{"formula": "ZrB6", "sg": "Pm-3m", "xc": "r2SCAN", "largest atomic moment [μB]": 0.89, "magnetisation [T]": 0.00, "lead of parallel spins over the best other order [meV per magnetic atom]": -104}
{"formula": "La3OSi2", "sg": "C2/c", "xc": "r2SCAN+rVV10", "volume [Å³/atom]": 25}